Calculated properties

La$_2$Sb$_2$O$_4$I$_3$Br in I4mm, No. 107 by evGW0@PBEsol -> calculated minimum vertical band gap 2.913 eV